Calculated properties

[optB88-vdW//rev-vdW-DF2] reaction Ni(tmeda)Cl2* → NiCl2* + tmeda* on Al/Ni-terminated NiAl(110) precovered with 6.1 Cl per nm², 1.64 nm² cell, tmeda: tetramethylethylenediamine (remark: the same calculation in rev-vdW-DF2 missed its lab check on clean surfaces' barriers; the barrier may be too high, as the path starts above the reactants' lowest state; the search may have missed a lower arrangement of the layer; the path may rise further; any barrier to entering the layer is left out; only an estimate, as no saddle converged): transition-state level on the energy profile, with the gas-phase reactant as zero = -1.32 eV
[DD-RSH-CAM] cubic Sc2O3 in Ia-3, bromine substituting for oxygen (remark: this method missed its lab check on levels): photoluminescence linewidth at 300 K for recombination of a conduction-band electron with the defect in charge state +2 = 0.76 eV
[optB88-vdW//rev-vdW-DF2] elementary step SiH3F* → SiH2F* + H* on the Si-terminated ZrSi2(021) surface, axes c < a < b (remark: the same calculation in rev-vdW-DF2 missed its lab check; the barrier may be too low, as DFT didn't follow the whole path): energy barrier for the surface reaction from the adsorbed initial state = 0.31 eV, transition-state level on the energy profile, with the gas-phase reactant as zero = -0.18 eV
[GGA-PBEsol] Hf diffusion in bulk hcp Ru (remark: the same calculation in r2SCAN missed its lab check): Em of the substitutional Hf–Ru vacancy pair = 2.42 eV
[r2SCAN meta-GGA] amorphous ternary oxide containing gallium and zinc in a mole ratio of 1 to 1, O atom (bonded to 2 Ga and 2 Zn; to 2 Ga and 1 Zn without the defect; 3.15 Å from the defect) at an O vacancy holding two H (charge +2; as one H on metal and a hydroxyl; the missing O was bonded to 2 Ga and 1 Zn; nearest metals Ga at 1.9 Å, Ga at 1.9 Å, Ga at 3.5 Å, Zn at 3.8 Å and Ga at 3.8 Å) (remark: not checked against measurements; a learned potential made the glass; includes a lasting rearrangement of the glass; without the cell's charged background, about 0.2 eV higher per unit of positive charge; with the core hole its sign may differ): O 1s BE shift (initial state only) vs. mean O BE of the defect-free film = 1.06 eV, initial-state oxygen 1s core-electron binding energy minus that of the same atom without the defect = 0.88 eV
[r2SCAN meta-GGA] CuBe in Pm-3m, (100)-oriented surface, Be atom 1.28 Å below the topmost atom on the Cu-terminated face of a relaxed 16.0 Å thick (1×1) slab, opposite face Be-terminated, cleaved between planes 1.34 Å apart: vertical shift from the bulk lattice site (positive towards the vacuum) = 0.00 Å, in-plane shift Δr∥ from the bulk lattice site = 0.00 Å, Bader charge = 1.40 e, closest Be-Cu contact = 2.283 Å
[r2SCAN+rVV10] pyridine adsorbed on TiN(111), with a full layer of F in the places of the next N, associative (non-dissociative) adsorption at 1.08 nm⁻² (remark: an idealized termination): closest nonbonded contact between adsorbate N and surface Ti = 3.88 Å
[r2SCAN ΔSCF on r2SCAN+rVV10 geometries] bare (0001) surface of α-Al2O3, Cl atom (bonded to Ta, and to Al of the surface; one of 3 alike) of intact adsorbed TaCl5, at a coverage of 0.73/nm² (remark: not checked against measurements): EB(Cl 2p3/2) minus mean EB of the 5 Cl bonded to Ta in gaseous TaCl5 = -1.21 eV, initial-state term of the Cl 2p3/2 core-level binding-energy shift relative to Cl with an Ta neighbour in gaseous TaCl5, averaged over 5 such atoms = -0.47 eV, chlorine 2p3/2 shift, final-state (screening) part, relative to Cl bonded to Ta in gaseous TaCl5, averaged over 5 such atoms = -0.74 eV
[r2SCAN with half a core hole] amorphous In-Ga-Zn-O (In:Ga:Zn = 2:1:1), O atom (neighbours In at 2.05 Å (which has 5 O), In at 2.12 Å (5 O), In at 2.13 Å (6 O)), melt-quench model no. 6, without defects, 1 eV smearing, energy calibration from the experimental ZnO peak position (remark: such values missed their lab check; a learned potential made the glass): oxygen K-edge photoabsorption onset (defined by σ reaching 0.25 Mb) = 531.20 eV, intensity-weighted mean energy of the O K-edge absorption (528–548 eV) = 538.28 eV, energy of the 1st of 3 peaks in the oxygen K-edge X-ray absorption spectrum = 533.0 eV, O K-edge absorption peak energy (2nd of 3 peaks) = 537.4 eV, energy of the 3rd of 3 absorption maxima at the oxygen K edge = 540.2 eV
[transition-state theory on r2SCAN+rVV10] a-Zr2Al2O7, reaction Zr-O + H2 → Zr-H + H-O of one molecule with one Zr-O bond, reaction at one typical 2.21 Å bond, where the attacked Zr has 7 O ligands and the departing O binds 2 Al and 1 Zr at 97° and 139° to that bond (remark: not checked against measurements; a learned potential made the glass; includes the molecule's move from another atom, where it may react more easily; rough, as the saddle's unstable mode wasn't resolved; the attacked bond doesn't fully break; a higher saddle may lie on the way; no tunnelling or back reaction): log₁₀(k0/s⁻¹) at 25 °C, with the zero-point term absorbed into the prefactor k0 = 12.4, log₁₀(k0/s⁻¹) at 400 °C, with the zero-point term absorbed into the prefactor k0 = 12.4, log₁₀(k0/s⁻¹) at 900 °C, with the zero-point term absorbed into the prefactor k0 = 12.3
[HSE06 hybrid DFT] C on Si's site near the interface of SiO2 on the polar faces of 4H-SiC (model 3), 1.6 Å into the 4H-SiC from interface 2, the C face, (000-1), of 4H-SiC against SiO2, at a site bonded to 4 C (remark: one site in one model; shallow levels aren't counted): favored charge state with the Fermi energy at the 4H-SiC VBM = 2 e, stable charge state at the CBM of 4H-SiC = 0.00 e
[GGA-PBEsol] rock-salt CaO with 4 Sr for Ca in 16 formula units, one quasi-random cell, stress-free, space group Fmm2, pseudocubic axes a ≤ b ≤ c (remark: the same calculation in PBEsol on the r2SCAN+rVV10 structure missed its lab check): clamped-ion permittivity ε∞,a = 3.87, b-axis optical permittivity = 3.87, optical dielectric constant along the c axis = 3.87
[LAK on r2SCAN geometries] amorphous Ga2O3, O atom (bonded to 3 Ga; 3.33 Å from the defect) at an O vacancy (charge +2; the missing O was bonded to 4 Ga; nearest metals Ga at 2.1 Å, Ga at 2.1 Å, Ga at 2.3 Å, Ga at 2.4 Å and Ga at 3.1 Å) (remark: such values missed their lab check; a learned potential made the glass): nuclear quadrupole coupling constant C_Q of ¹⁷O = 4.11 MHz
[r2SCAN meta-GGA] HfZrO4 in Pc, complex of silicon substituting for hafnium and tungsten substituting for hafnium, polar orthorhombic polymorph, Hf/Zr ordered in alternate (001) layers, net charge +2, local symmetry C1: average distance between the defect Si and its 4 neighbouring O atoms in a supercell of 96 lattice sites sampled at a single k-point = 1.663 Å, net spin magnetic moment = 0 Bohr magnetons
[r2SCAN+rVV10 on r2SCAN geometries] initially clean buckled-dimer Si(100)-p(2×2) with 13.5 F atoms added per nm², one impact of a neutral 25 eV Xe atom, incident along the surface normal, on a trajectory passing 0.72 Å from the F atom 1.0 Å above the top and 1.81 Å from the Si atom 0.2 Å below the top, substrate at 0 K (remark: not checked against measurements; a longer run might end differently; one trajectory, not a mean): net energy change of the relaxed slab plus any departed species at rest, relative to the pristine slab and the free projectile = 4.20 eV
[r2SCAN with HSE06 band edges + a hydrogenic model with r2SCAN's band mass] tetragonal PbTiO3 in P4mm, interstitial potassium (remark: a lower state may be missing; the host's gap is unsure): E(1+/0) - E_VBM = 3.04 eV, donor ionization energy (1+/0) = 0.01 eV
[r2SCAN ΔSCF on r2SCAN+rVV10 geometries] α-cristobalite SiO2(101) slab terminated by 2.4 Me3SiO and 2.4 OH groups per nm² of surface, surface O atom (bonded to H and Si, and to Mo of the adsorbate; 3.4 Å below the adsorbate-free surface's top heavy atom) beside intact adsorbed MoCl5, at a coverage of 0.61/nm² (remark: its lab check passed, but had no case like this; one of several forms of this termination): O 1s core-level binding energy (CLBE, from the surface's pre-adsorption vacuum level, aligned to one measured peak) = 538.65 eV, O 1s binding energy shift relative to the substrate peak = 1.39 eV, initial-state contribution to the O 1s core-level shift relative to the substrate peak = 1.55 eV, final-state component of the O 1s CLS (referenced to the substrate line) = -0.16 eV
[transition-state theory with Eckart tunneling on PBE0-D3(BJ)//ωB97X-D3(BJ)] homogeneous gas-phase protolytic reaction between SiH2I2 and (CH3)3CNH2 producing SiH2INHC(CH3)3 and HI (remark: the same calculation in ωB97M-V missed its lab check on rates): log10 of the bimolecular rate constant in cm³/(molecule·s) at 100 °C (high-pressure limit) = -14.4, log10 of the bimolecular rate constant in cm³/(molecule·s) at 200 °C (high-pressure limit) = -14.6, log10 of the bimolecular rate constant in cm³/(molecule·s) at 300 °C (high-pressure limit) = -14.7, log10 of the bimolecular rate constant in cm³/(molecule·s) at 400 °C (high-pressure limit) = -14.8
[r2SCAN meta-GGA] W on Mo's site in amorphous Mo2C, mean over sites (remark: a learned potential made the glass): net Bader charge of W = 0.55 e, volume enclosed by the zero-flux surfaces around W = 14.9 Å3, W magnetic moment = 0 Bohr magnetons, shortest W–X distance (X = any atom) = 2.16 Å
[LAK on r2SCAN geometries] amorphous In-Ga-Zn-O (In:Ga:Zn = 1:3:2), Zn atom (bonded to 4 O; 3.33 Å from the defect) at interstitial H (charge +1; as a hydroxyl; nearest metals Ga at 2.4 Å, Zn at 2.6 Å, In at 3.0 Å, Ga at 3.1 Å and Zn at 3.3 Å) (remark: such values missed their lab check; a learned potential made the glass): ⁶⁷Zn quadrupole coupling C_Q (eQV_zz/h) = 32.9 MHz
[PBEsol ΔSCF on r2SCAN+rVV10 geometries] bare AlN (10-10) substrate, N atom (bonded to 2 C and Hf) of intact adsorbed Hf(NMe2)4, at a coverage of 0.59/nm² (remark: not checked against measurements; partly dissociated, with a bond stretched by over 18%): core-level shift (CLS) of N 1s referenced to the N atom with 2 C and one Hf as nearest neighbors in an isolated Hf(NMe2)4 molecule = 0.13 eV
[r2SCAN+rVV10] ferroelectric Pca2_1 ZrO2(111) film sandwiched between Ru(0001) electrodes under short-circuit conditions, 6 cation planes thick, hcp Ru strained to fit the film, abrupt single-domain model, polarization counted from cubic fluorite, with 1/2 O removed and 1/2 F added for each outermost cation at its top interface, polarized away from the top interface, planes counted from the interface that the polarization points away from (remark: not checked against measurements): layer-resolved out-of-plane cation–anion polar shift (cation layer 2) = 0.19 Å, layer-resolved out-of-plane cation–anion polar shift (cation layer 3) = 0.19 Å, layer-resolved out-of-plane cation–anion polar shift (cation layer 4) = 0.19 Å, layer-resolved out-of-plane cation–anion polar shift (cation layer 5) = 0.19 Å, layer-resolved out-of-plane cation–anion polar shift (cation layer 6) = 0.24 Å
[B3LYP-D4/C-PCM] first transition state for Si-N bond cleavage in the silicon nitride cluster model Si(OH)3-NHSiH3 by HF in water, 4 further explicit waters, etchant at 1 mol/L, associative path; at this point: Si-F forms: r(Si–N_leaving) = 1.873 Å, abs(ν_imag) = 129 cm-1, silicon–fluorine separation along the forming bond = 2.441 Å, angle between the incoming and leaving groups at the reaction center = 180 °
[r2SCAN meta-GGA] amorphous Ga-Zn oxide (Ga:Zn = 2:1), Ga atom (bonded to 4 O; 2.43 Å from the defect) at interstitial H (charge -1; as a hydroxyl; nearest metals Zn at 2.4 Å, Ga at 2.4 Å, Ga at 2.4 Å, Zn at 2.5 Å and Ga at 2.6 Å) (remark: such values missed their lab check; a learned potential made the glass; metals trap two of the electrons; includes a lasting rearrangement of the glass): quadrupole interaction constant C_Q of the ⁷¹Ga nucleus = 12.3 MHz, electric field gradient asymmetry parameter = 0.69
[DFT-LDA] HfO2 (polar orthorhombic Pca2₁) doped with K on 6.25% of the cation sublattice and charge-balanced by vacancies on 4.69% of O sites, zero stress, one Hf30K2O61 special quasirandom structure (SQS) (remark: not checked against measurements; the polar phase is strongly distorted): direction-averaged optical permittivity = 5.00
[r2SCAN molecular dynamics] clean Mo(110) surface, one impact of a neutral 35 eV Ar atom, θi = 0°, aim point 0.1 Å off the centre of the largest gap between the top atoms, impact parameters 1.56 Å and 1.72 Å to two Mo atoms at the top, T = 0 K (remark: not checked against measurements; one trajectory, not a mean): final number of broken substrate bonds = 0.00
[RPBE//r2SCAN+rVV10] ZrN (100) surface, bare before adsorption, with 1.2 × 10¹⁴ I atoms/cm² adsorbed, reaction HI(g) → I(surface) + 1/2 H2(g), 0.84 nm² slab cell (remark: not checked against measurements): average ΔE of reaction over the coverage range from zero to the present coverage = -2.12 eV
[B3LYP-D4/C-PCM with no outer waters] [Hf(H3SiO4)2(H2O)6]²⁺ dissolved in water, dodecahedral, singlet, ligand bound by 2 O, protonated at O ×6; ligand, in any protonation state: silicate: length of the O–H bond to the most positive H atom = 0.971 Å, zero-point vibrational energy = 648.8 kJ mol⁻¹, CN_Hf = 8
[TASK] a Ga vacancy near the interface of SiO2 on the polar faces of GaN, 3.9 Å into the GaN from interface 2, the N face, (000-1), of GaN against SiO2, at a site bonded to 4 N (remark: one site in one model; not converged with the cell's size; an unsure charge correction; the same calculation in HSE06 missed its lab check): thermodynamic charge-state transition energy (-2/-3) from the valence band top of GaN = 1.39 eV
[r2SCAN+rVV10] β-ZrF4(100) carrying one extra ZrF4 formula unit, reaction Zr(CF3COO)4* → Zr(CF3COO)4(g) at the added Zr atom (originally bonded to 6 F), 1.54 nm² slab cell (remark: not checked against measurements; a state may be metastable): energy change on desorption of the etch product = 3.66 eV
[r2SCAN+rVV10] isolated Pt adatom at the B-type step (triangular microfacet) on Mg(0001) (remark: this method missed its lab check on metal adatoms; one such structure, met by chance): ΔE_ads relative to the free atom, after incorporation into or rearrangement of the surface = -7.661 eV
[DFT-LDA] tetragonal (P42/nmc) Hf0.5Zr0.5O2 doped with 12.5 at.% Ti (cation basis), coherent with the (001) plane of the polar phase at 0% biaxial strain, in its own most stable orientation, one SQS supercell (Hf14Zr14Ti4O64) (remark: the same calculation in r2SCAN+rVV10 missed its lab check; the tetragonal cell is distorted, and is tetragonal only on average): total energy relative to the ferroelectric orthorhombic (Pca2_1) film = 29.8 meV per formula unit